## HfTi5AlC3 (R3m), neutral Ti-on-Al antisite, 40-atom cell, from the pure elements
SevenNet-0 (machine-learned potential) results
ΔEf: 0.84 eV

## SrCa2Zn3(101) (P4/mmm), thickness t = 10.5 Å
HSE06 hybrid DFT results
calculated band gap: 0.00 eV

## MnAl5 (P-62m)
r²SCAN-L results
calculated band gap: 0.00 eV

## Nb15In (Pm-3m), neutral O interstitial, 32-site supercell, μ_In at the In-rich limit
MACE-MPA-0 (machine-learned potential) results
ΔEf: -2.73 eV